| compound | symmetry | theory | remark | mixing energy relative to Ag2Al3 and Pd2Al3 in the P-3m1 structure [meV per atom] |
|---|---|---|---|---|
| Ag5PdAl9 | #146 | TM | doubtful: it includes the strain energy of another functional's geometry | -13.50 |